Calculated properties

DFT-PBEsol predicts that orthorhombic Li4TiO4 (lithium orthotitanate) [#63] (+6.75% shear deformation between [001] and [010]) has a mean NN distance of 1.878 Å, a d_min(O–first shell) of 1.820 Å and a longest center-to-vertex distance in the O coordination polyhedron of 2.144 Å.